- MgOs2Zn5 in Amm2: HSE calculated Eg 0.00 eV
- Cu2ZnCr8TiS16 in P-4m2, (001) surface: r²SCAN (remark: may be polar) E_surf 0.75 J m-2